Calculated properties

crystal & case & functional & remark & total energy with respect to the rutile phase [meV per formula unit] \\
\hline
(Y, W) co-doped anatase TiO$_{2}$ (2 Y_Ti + 1 W_Ti in 16 f.u.) & lowest arrangement found, stress-free & GGA-PBEsol & the same calculation in r2SCAN+rVV10 missed its lab check; the rutile cell can't hold a distortion that may lower it; these methods wrongly put other TiO2 phases below rutile & -46.3 \\
(Sc, Sb) co-doped anatase TiO$_{2}$ (1 Sc_Ti + 1 Sb_Ti in 16 f.u.) & lowest arrangement found, stress-free & r²SCAN+rVV10 & this method missed its lab check; these methods wrongly put other TiO2 phases below rutile & 20.3 \\
(Al, Cl)-codoped TiO$_{2}$ in the α-PbO$_{2}$ structure (2 Al_Ti + 2 Cl_O in 8 f.u.) & lowest arrangement found, stress-free & LDA & the same calculation in r2SCAN+rVV10 missed its lab check; the α-PbO2-type cell is partly reconstructed; these methods wrongly put other TiO2 phases below rutile; the α-PbO2-type cell's phonons weren't tested & 34.6 \\
(Ga, Cl)-codoped TiO$_{2}$ in the α-PbO$_{2}$ structure (1 Ga_Ti + 1 Cl_O in 16 f.u.) & lowest arrangement found, stress-free & r²SCAN+rVV10 & this method missed its lab check; the rutile cell can't hold a distortion that may lower it; these methods wrongly put other TiO2 phases below rutile; the α-PbO2-type cell's phonons weren't tested & -5.7 \\